First-principles data

compound & symmetry & method & mean distance from the Pb site to its 4 nearest neighbours [Å] \\
\hline
Zn2Hg4PbCdTe8 & Cm & r²SCAN & 3.110 \\
Hg2Pb2SeTe3 & Cm & r²SCAN & 3.167 \\